Calculated properties

melt-quenched amorphous Ge₃₆Si₇Sb₅Te₈.₈Se₄₃.₂
functional: DFT-HSE06
remark: a learned potential made the glass
computed bandgap without tail states: 1.848 eV

melt-quenched amorphous Ge₄₄Sb₁₄Te₁₃Se₂₉
functional: r2SCAN+rVV10
remark: a learned potential made the glass
density ρ: 5.205 g/cm³
modulus of elasticity: 32.246 GPa
⟨CN⟩: 3.043
average bond length d_avg: 2.577 Å
per-atom formation energy: -0.022 eV atom⁻¹

melt-quenched amorphous As₁₈Sb₂₂Se₆₀
functional: r2SCAN+rVV10
remark: a learned potential made the glass; its conductivities tend to be high
Cahill–Pohl κ_min at room temperature: 0.26 W/m-K
Cahill–Pohl κ_min in the high-temperature limit: 0.26 W/m-K
v_L: 2.21 km/s
S-wave velocity: 1.14 km/s

melt-quenched amorphous 35HfO₂·35TiO₂·30ZrO₂
functional: r2SCAN+rVV10
remark: a learned potential made the glass
electronic dielectric constant: 4.71
static dielectric constant: 22.0